Simulation summary

Within rev-vdW-DF2, the Al[N(CH3)2]3F adsorbate on the Al-terminated Al3Ta(110) slab is found to have a work function change upon adsorption at one adsorbate per 1.86 nm² of -0.34 eV and a highest harmonic vibrational frequency of the adsorbate of 3065 cm-1.